OFR2 gives IrBa₂O₆ (P6₃mc) a DOS within ~0.4 eV of EF of 0.618 states/eV per atom. GAM gives Mn₂Sc₂O₇ (Fd3̄m) a largest on-site spin moment of 3.045 μB. r2SCAN predicts that AgCs₂As (Cmcm) has an E_form of -0.49 eV per atom. HSE06 predicts that a (110)-oriented film of Au₂MnMg (about 9 Å thick, with Zn for the outermost Mg) has a computed band gap Eg of 0.00 eV. AM05 gives Y substituting for La (site 2 of 2) in La6IrCoPt2 (R3) (1 in 24) a DOS within ~0.4 eV of EF of 0.774 states/eV per atom. r2SCAN predicts that In6N3PAs2 (Cm) has an a of 14.42 Å, a b-axis length of 3.883 Å and a c-axis lattice parameter of 9.328 Å. PBEsol predicts that the (112̄0) surface of Bi₂AsS (R3̄m) (6.0 Å film) has a surface energy per unit area of 0.57 J/m2. HSE06 gives epsilon-Fe2N-type ditungsten carbide a DOS within ~0.4 eV of EF of 0.445 states/eV per atom. r2SCAN gives Ru₇Ta₅ (P3̄m1) a DOS within ~0.4 eV of EF of 1.029 states/eV per atom. r2SCAN+rVV10 predicts that As₂Sb₂Te₂Se (P2₁/m) has a ΔH_mix relative to As₂Sb₂Te₃ (R3̄m) and As₂Sb₂Se₃ (R3̄m) of 13.56 meV atom⁻¹. HISS predicts that Li substituting for Zn in UNi4Zn (F-43m) (1 in 4) has a DOS within ~0.4 eV of EF of 0.643 states/eV per atom. r2SCAN gives Zn5CdB2P2O14 (P1) an E_form of -2.13 eV per atom. PBEsol+DMFT predicts that a neutral C-on-N antisite in MnHgC4N4S4 (P1) (28-atom cell) has a maximum long-time d-shell magnetic moment in the paramagnetic phase of 4.711 μB and a largest instantaneous d-shell magnetic moment of 4.742 μB. LDA gives AlCu₄Pt₂ (Cm) a computed band gap Eg of 0.00 eV. optB88-vdW gives the (010) surface of AgZnInSe3 (Cm) (6.2 Å film) an IP of 5.69 eV. PET-OMat-S (machine-learned potential) predicts that a sheet of HfNbSnS6 (P312) (1 layer) (remark: doubtful: it includes the strain energy of another functional's geometry) has an E_form of -0.92 eV per atom.